Task: estimate the DFT-PBEsol result for a sheet of Mo2SeS3 (+1.6% uniaxial strain along a shortest lattice vector).
Answer: a-axis lattice constant 6.438 Å, lattice parameter b 10.94 Å, average nearest-neighbor distance 2.407 Å, separation of the outermost nuclei along the surface normal 3.425 Å, distance from selenium to the closest atom in its first coordination shell 2.514 Å and maximum distance from Se to its first-shell neighbors 2.524 Å

Task: estimate the DFT-r2SCAN result for monoclinic TaNbCN (space group #6).
Answer: near-Fermi-level density of states (DOS, window half-width ≈ 0.2 eV) 0.516 states/eV per atom

Task: estimate the DFT-PBEsol result for Fe2PtPd (space group Pmm2).
Answer: mean atomic volume 13 Å^3/atom

Task: estimate the DFT-PBEsol result for cubic NaLaHfTiO₆ (space group #216).
Answer: mean atomic volume 13 Å^3/atom